Computed values

Li4Fe2Cr3Ti3O16 (space group P1); r²SCAN+U; electrons per atom (filled shells, Fe 3d): 5.6; band centre from the valence band top (filled shells, Fe 3d): -6.27 eV; electrons per atom (filled shells, Cr 3d): 4.0; band centre from the valence band top (filled shells, Cr 3d): -2.56 eV; electrons per atom (filled shells, Ti 3d): 1.9; band centre from the valence band top (filled shells, Ti 3d): -4.16 eV
Au2InGa (space group C2/m); DFT-r2SCAN; colour CIELAB (L*): 94; colour CIELAB (a*): -1; colour CIELAB (b*): 0.00; colour CIELAB (C*): 1